Calculated properties

compound	space group	case	functional	RPBE energy relative to the mixture of competing phases [meV atom⁻¹]
Rb2NiMnBr6	Fm-3m	compare: mixture	RPBE against the same mixture	51